Calculations on H2 Pa1 Sb1 (space group R-3m) with HSE06 yield a calculated E_gap of 0.55 eV.

Calculations on Zr3Ni2PdZn3 (space group P-62m) with r2SCAN yield an elastic constant C11 of 215 GPa, an elastic constant C12 of 106 GPa, an elastic constant C13 of 122 GPa, an elastic constant C33 of 163 GPa and an elastic constant C44 of 65.7 GPa.

With r2SCAN, we obtain for Y3MgAu2 (space group P4/mmm) an unscreened free-electron (Drude) plasma energy of 4.15 eV, a lowest principal unscreened plasma frequency of 3.93 eV, a lowest bulk plasmon energy of 11.68 eV, a −ε_1/ε_2 at 633 nm of 0.44, an α_s (opaque sample) of 41 % and a daylight transmission at 10 nm thickness of 40 %.

Calculations on La1 Ni2 Sn2 (space group P2_1/m) with r2SCAN yield an imaginary part of the interband dielectric function at 3 eV of 9.7 and an imaginary part of the interband dielectric function at 5 eV of 8.2.